crystal, space group, system, functional, ionization energy [eV]
BaSO4, Pnma, "(101) surface, ending in Ba over 2 O, from the bulk band edges", DFT (r2SCAN), 5.82